Calculated properties

| compound | symmetry | functional | net magnetization [μB per atom] |
|---|---|---|---|
| Y2Ni3Al4Si6 | I4/mmm | PBE | 0.00 |